DFT results

With HSE06, we obtain for a substitutionally disordered alloy of InxGa1−xN (x = 0.117) (P63mc) a theoretical SOC-corrected band gap of 2.76 eV and a theoretical bowing constant of the band gap of 1.45 eV.